DFT results

formula; symmetry; case; functional; remark; E_f [eV/atom]; expt.
NiPd₂PtSi₃Ge; Pm, no. 6; -; PBEsol; -; -0.59; -
Si₁₀GeCSn₈; P1, no. 1; -; PET-OMat-S (machine-learned potential); -; 0.21; -
SnNbS₃Se; Cm, no. 8; ultrathin sheet, 1 layer; PET-OMat-S (machine-learned potential); doubtful: it includes the strain energy of another functional's geometry; -0.61; -
ZrTiTeSe3; -; sheet; LDA; doubtful: it includes the strain energy of another functional's geometry; -1.04; -
ZnCdSSe; Pm; -; PBE; -; -0.67; -
alpha-Ga₂O₃; R3̄c, no. 167; -; SCAN; doubtful: it includes the strain energy of another functional's geometry; -2.09; Ga2O3 (C2/m): formation enthalpy = -259.9 kcal/mol (298 K)
Mg3Se2S; Cmc21; -; r²SCAN; doubtful: it includes the strain energy of another functional's geometry; -1.53; -
CuAgAl2S4; I-4; -; PET-OMat-S (machine-learned potential); -; -0.78; -
Na2PdC2; P-3m1; -; r2SCAN+rVV10; doubtful: it includes the strain energy of another functional's geometry; -0.04; -
Sn₂S₃Te; Ima2, no. 46; -; PBE+D3(BJ); doubtful: it includes the strain energy of another functional's geometry; -0.39; -
FeCo2Ni5; Pm; -; MACE-MPA-0 (machine-learned potential); -; -0.01; -
GaInCdSe₄; P222, no. 16; -; r²SCAN; -; -0.73; -